Simulation summary

the aqueous cleavage of the Si-O bond of SiF-O at a corner of the prism Si6O9, on the edge between its two triangles, whose other corners bear H (a cluster model of SiO2) by acid hydrolysis with H3O⁺ (with 3 extra explicit water molecules and 1 M etchant, via an associative route) was studied in ωB97M-V/C-PCM//B3LYP-D4 (remark: this method missed its lab check; in ωB97M-V/SMD it lies below a neighboring minimum, so is no barrier from that side; probably too high, as the hydronium must stay beside the bond), where its ΔG(TS3, H transfer) vs. separated reactants at 25 °C equals 105.8 kJ mol⁻¹. the breaking of the Ga-As bond in a cluster model of GaAs, Ga(OH)2(H2O)-AsH2, on reaction with HF in the aqueous phase (4 extra explicit H2O, [etchant] = 1 M, incoming ligand coordinates to the metal first) was studied in LC-ωPBE-D3(BJ)/SMD//B3LYP-D4 (remark: this method missed its lab check; in ωB97M-V/SMD it lies below a neighboring minimum, so is no barrier from that side; includes the metal's uptake of water; the metal may hold too few waters), where its Gibbs free energy of TS3 (Ga-As bond cleavage) relative to the separated reactants at 25 °C equals 0.0 kJ mol⁻¹. HF2⁻/NH4⁺ etching of the Si-H bond of SiF3-H in water (3 additional explicit water molecules, 1 M preassociated etchant, associative pathway) was studied in DLPNO-CCSD(T)/CBS//B3LYP-D4 plus ωB97M-V/SMD solvation (remark: this method missed its lab check; in ωB97M-V/SMD it lies below a neighboring minimum, so is no barrier from that side), where its Gibbs energy ΔG at 25 °C of transition state 3 (silicon–oxygen bond cleavage accompanied by hydrogen transfer) referenced to infinitely separated reactants equals -0.6 kJ mol⁻¹. Within PBE0-D3(BJ)/SMD//B3LYP-D4, the cleavage of the Y–O bond by aqueous F⁻ in the YF2(H2O)-OY(OH)2(H2O) cluster model of Y2O3 (3 extra explicit H2O, [etchant] = 1 M, incoming ligand coordinates to the metal first) (remark: this method missed its lab check; in ωB97M-V/SMD it lies below a neighboring minimum, so is no barrier from that side; includes the metal's uptake of water; the metal may hold too few waters; forms with a further bridge, which can be much lower, were left out) is found to have a Gibbs free energy of TS3 (Y-O bond cleavage) relative to the separated reactants at 25 °C of -29.7 kJ mol⁻¹. the aqueous cleavage of the Ga-Sb bond of Ga(OH)2(H2O)-SbH2 (a cluster model of GaSb) by H3PO4 (3 further explicit waters, etchant at 1 mol/L, a path on which the metal first binds the new group) was studied in LC-ωPBE-D3(BJ)/SMD//B3LYP-D4 (remark: this method missed its lab check; in ωB97M-V/SMD it lies below a neighboring minimum, so is no barrier from that side; the vibrations don't confirm a saddle; includes the metal's uptake of water; the metal may hold too few waters), where its Gibbs free energy of TS3 (Ga-Sb bond cleavage) relative to the separated reactants at 25 °C equals 9.1 kJ mol⁻¹. Within PBE0-D3(BJ)/SMD//B3LYP-D4, the aqueous cleavage of the Si-Ge bond of SiH2(GeH3)-GeH3 (a cluster model of SiGe) by HF with H3O⁺ (3 further explicit waters, etchant at 1 mol/L, its parts already together, associative path) (remark: this method missed its lab check; in ωB97M-V/SMD it lies below a neighboring minimum, so is no barrier from that side) is found to have a Gibbs energy ΔG of transition state 3 (involving 2 hydrogen transfers) at 25 °C referenced to the reactants at infinite separation of 127.3 kJ mol⁻¹. Within LC-ωPBE-D3(BJ)/SMD//B3LYP-D4, the aqueous cleavage of the Si-O bond of SiF3-OSiH3 (a cluster model of SiO2) by HF (6 further explicit waters, etchant at 1 mol/L, associative path) (remark: this method missed its lab check; in ωB97M-V/SMD it lies below a neighboring minimum, so is no barrier from that side) is found to have a ΔG(TS3, H transfer) vs. separated reactants at 25 °C of -7.8 kJ mol⁻¹. the reaction in water in which H2O2, acting with HF, oxidizes the Ge–Si bond of Ge(OH)3-SiH3 (a molecular model of SiGe) (3 extra waters included explicitly, relative to the preassociated etchant at 1 M, multistep oxidation path) was studied in LC-ωPBE-D3(BJ)/SMD//B3LYP-D4 (remark: this method missed its lab check; in ωB97M-V/SMD it lies below a neighboring minimum, so is no barrier from that side), where its Gibbs energy ΔG of transition state 3 (involving 2 hydrogen transfers) at 25 °C referenced to the reactants at infinite separation equals 25.6 kJ mol⁻¹. acidic hydrolytic cleavage of the Ge-O bond joining GeF3 and OSi(OH)3 by H3O⁺ in aqueous solution, as a cluster model of germanium silicate (with 3 extra explicit water molecules and 1 M etchant, via an associative route) was studied in LC-ωPBE-D3(BJ)/SMD//B3LYP-D4 (remark: this method missed its lab check; in ωB97M-V/SMD it lies below a neighboring minimum, so is no barrier from that side), where its ΔG(TS3, H transfer) vs. separated reactants at 25 °C equals -4.1 kJ mol⁻¹. Within r²SCAN-D4/SMD//B3LYP-D4, OH⁻/N(CH3)4⁺ etching of the Si-H bond of SiH3-H in water (3 additional explicit water molecules, 1 M preassociated etchant, associative pathway) (remark: this method missed its lab check; in ωB97M-V/SMD it lies below a neighboring minimum, so is no barrier from that side) is found to have a ΔG(TS3, H transfer) vs. separated reactants at 25 °C of 20.6 kJ mol⁻¹. Within LC-ωPBE-D3(BJ)/SMD//B3LYP-D4, the breaking of the In-P bond in a cluster model of InP, In(OH)2(H2O)-PH2, on reaction with HF in the aqueous phase (6 extra explicit H2O, [etchant] = 1 M, incoming ligand coordinates to the metal first) (remark: this method missed its lab check; no saddle was found, so a constrained structure stands in for it; includes the metal's uptake of water; the metal may hold too few waters) is found to have a Gibbs free energy of TS3 (In-P bond cleavage) relative to the separated reactants at 25 °C of -5.8 kJ mol⁻¹. Within PBE0-D3(BJ)/SMD//B3LYP-D4, the aqueous cleavage of the Si-H bond of Si-H at a corner of a ten-atom cage cut from silicon and capped with H, as on a (111) face (a cluster model of silicon) by OH⁻ with N(CH3)4⁺ (3 additional explicit water molecules, 1 M preassociated etchant, associative pathway) (remark: this method missed its lab check; in ωB97M-V/SMD it lies below a neighboring minimum, so is no barrier from that side) is found to have a ΔG(TS3, H transfer) vs. separated reactants at 25 °C of 45.4 kJ mol⁻¹.